Compound & Space group & System & Method & Remark & Result \\
\hline
rutile SnO$_2$ & P4$_2$/mnm, No. 136 & N-N pair (N$_\text{O}$–N$_\text{O}$), charge +2, spin 1, about C1 symmetry, nucleus: Sn with 5 O at 2.01 to 2.06 Å and 1 N at 2.34 Å, 2.34 Å from the atom with the most spin & PBEsol on HSE06 geometries & - & net spin on the atom (in its Voronoi cell) 0.040 electrons \\
hydroxylated monoclinic ZrO2(-111), with 4.5 bridging OH per nm² & - & C atom (bonded to H, C and N; one of 2 alike) of intact adsorbed 1,3-dimethylimidazol-2-ylidene, coverage 0.75 per nm² & r2SCAN ΔSCF on r2SCAN+rVV10 geometries & not checked against measurements; a bond of the surface opens & core-level C 1s binding-energy shift (relative to C bonded to H, C and N in gaseous IMe) -0.01 eV; initial-state part of the C 1s shift (relative to C bonded to H, C and N in gaseous IMe) 0.99 eV; final-state (screening) part of the C 1s shift (relative to C bonded to H, C and N in gaseous IMe) -1.00 eV \\
bare InP(110) & - & surface P atom (bonded to 3 In, and to Ti of the adsorbate; 0.3 Å below the adsorbate-free surface's top heavy atom) beside the adsorbed product of the step TiCl4 → TiCl3* + Cl*, coverage 0.68 per nm² & PBEsol ΔSCF on r2SCAN+rVV10 geometries & its lab check passed, but had no case like this; the product may have lower forms & core-level P 2p3/2 binding energy (from the vacuum level of the adsorbate-free surface, calibrated to one measured line) 133.79 eV; core-level P 2p3/2 binding-energy shift (relative to the substrate's own line) 0.28 eV \\
wurtzite GaN & P63mc & interstitial Fe, in the lowest form on its migration path & r2SCAN & a rival form or path lies close; not checked against measurements & relaxation volume (charge +1, Fermi level at the valence band top) 15.7 Å³; relaxation volume (charge +1, Fermi level at the conduction band bottom) 21.4 Å³ \\
S at the symmetric (11-22)[1-100] tilt GB in Ru (hcp) & - & 1.06 solute atoms/nm² & PBEsol & the same calculation in r2SCAN missed its lab check & segregation energy from its most stable site in bulk Ru (negative if bound) (most stable site) -0.87 eV \\
RhCl(CO)$_2$ on NH-precovered Rh(211) (7.5 NH/nm²) & - & cell cross-section 1.07 nm^2 & rev-vdW-DF2 & the layer rearranges into a higher form than its reference, and a lower one may exist; an adsorbed state may be short-lived & net Bader charge on the adsorbate -0.76 e; work function change on adsorption 0.93 eV; highest harmonic wavenumber of the adsorbate 1777 cm-1 \\
amorphous indium-gallium oxide (1:2 In:Ga) & - & Ga atom (bonded to 5 O; to 4 O without the defect; 2.47 Å from the defect) at interstitial H (charge -1; as a hydroxyl; nearest metals Ga at 2.5 Å, In at 2.7 Å, Ga at 3.1 Å, In at 3.2 Å and Ga at 3.2 Å) & r2SCAN & not checked against measurements; a learned potential made the glass; the structure isn't a minimum in HSE06; metals trap two of the electrons, and in HSE06 such forms are almost never as stable as charge +1; includes a lasting rearrangement of the glass; without the cell's charged background, about 0.2 eV higher per unit of positive charge; with the core hole its sign may differ & initial-state Ga 1s binding-energy shift (relative to its element's mean in the defect-free film) -0.37 eV; initial-state Ga 1s binding-energy shift (relative to the same atom without the defect) 0.08 eV \\
Si at the Σ7 (321)[-111] symmetric tilt grain boundary in bcc W & - & substituting for W, 1.06 solute atoms per nm² & PBEsol + Landauer transport & the same calculation in r2SCAN missed its lab check on pure metals' clean boundaries; may not be converged & specific resistance added to the clean boundary's 0.16 fΩ m²; specific resistance 1.26 fΩ m²; mean electron reflection probability 53.5 %; Landauer conductance per area 0.4248 ×10¹⁵ S/m² \\